Calculated properties

| Crystal | Space group | Method | Average Bader charge of C [e] | Average Bader charge of H [e] | Average Bader charge of N [e] | Average Bader charge of S [e] |
|---|---|---|---|---|---|---|
| C16H15N3S2 | P-1 | r2SCAN+rVV10 | 0.08 | 0.10 | -1.00 | 0.11 |